Formula; Space group; System; Theory; Density of states within about 0.2 eV of the Fermi energy [states/eV per atom]
Co3Si; P63/mmc; (0001) surface, 5.9 Å film; PBE; 1.780
TaNbW2Mo2; Amm2; (010) surface, 9.0 Å film; PBE; 0.781
NiZn; -; (110)-oriented slab, around 8 Å in thickness; PBE; 0.485
monoclinic NbReSi₄ (100) surface; C2/m, #12; t_film = 11.9 Å; PBEsol; 0.473